Computed values

At the BEEF-vdW level, the (001) facet of HfFeGe [No. 139] (6.6 Å film) shows an electron work function of 3.64 eV.
According to r2SCAN, the (110) facet of CoPtCu$_2$ [No. 99] (7.5 Å film) has an electron work function of 4.82 eV.
According to r2SCAN, the (110) facet of Ta$_2$Co$_2$AlSb [No. 122] (8.2 Å film) has an electron work function of 4.32 eV.
At the r2SCAN level, a (100) film of Zr4N5 (about 11 Å thick) shows an electron work function of 2.25 eV.
According to r2SCAN+rVV10+SOC, an isolated sheet of Nb$_2$WS$_6$ [No. 12] (1 layer) has an electron work function of 5.68 eV.
According to optPBE-vdW, the (001) facet of FePt$_2$Ni$_6$ [No. 12] (14.4 Å film) has an electron work function of 5.18 eV.
According to HSE12s, the (010) facet of PdAg$_4$Sn [No. 12] (8.5 Å film) has an electron work function of 4.42 eV.
According to HSE12, the (100) facet of La$_4$InTe$_3$ [No. 139] (6.4 Å film) has an electron work function of 3.17 eV.
According to PBEsol, the (10-10) facet of Ba$_2$Pt$_3$Zn$_6$ [No. 189] (6.8 Å film) has an electron work function of 2.84 eV.
According to v2-sregTM, a thin film exposing the (10-10) face of Mg$_6$La$_2$Ge$_3$ (about 7 Å thick (on the ordered crystal's own axes), with Si for the outermost Ge) has an electron work function of 3.79 eV.
At the r2SCAN+SOC level, the (11-20) facet of LaPdAuAg [No. 160] (4.6 Å film) (remark: doubtful) shows an electron work function of 4.09 eV.
According to WC, the (0001) facet of Ir [No. 194] (15.5 Å film) has an electron work function of 5.65 eV. In the lab, Ir (fcc, Fm-3m) shows a work function of 5.27 eV (298 K).